Nb2S5 (space group Pmmn), pressure: 4 GPa by PBEsol → density ρ 3.594 g/cc, mean NN distance 2.266 Å, shortest Nb nearest-neighbor distance 2.173 Å